Calculated properties

DFT-LDA run on KCuF₆ [R-3] finished: lowest optical phonon at the zone centre (negative if imaginary) = 117.3 cm⁻¹
TM run on Sc3BiN2 [P63/mmc] finished: density of states within about 0.4 eV of the Fermi level = 0.374 states/eV per atom
rigid-ion Morse (force field) run on orthorhombic tridymite (silica) [C222₁], ε_biax = +0.8% in the (010) plane finished: energy relative to the unstrained cell = 0.243 meV/atom, mean in-plane stress, positive in tension = 0.315 GPa
PET-OMat-S (machine-learned potential) run on TiNbCo₂Cu [Cmmm] finished: volume = 13.8 Å³/atom